1. BiFeIn₂O₆ (space group R3, #146): r2SCAN+U unsigned on-site spin magnetic moment (Fe, w/ SOC) 4.00 μB
2. Fr₃V₂Br₉ (space group P6₃/mmc, #194): r2SCAN+U+rVV10 unsigned on-site spin magnetic moment (V, w/ SOC) 1.82 μB, net spin moment μ_S from a spin-orbit calculation 4.00 μB per formula unit
3. Ag₃ReCl₈ (space group C222, #21): r2SCAN+rVV10 unsigned on-site spin magnetic moment (Re, w/ SOC) 1.59 μB, net spin moment μ_S from a spin-orbit calculation 2.19 μB per formula unit
4. Ba₃NiSb₂O₉ (space group P6₃/mmc, #194): r2SCAN+U unsigned on-site spin magnetic moment (Ni, w/ SOC) 1.73 μB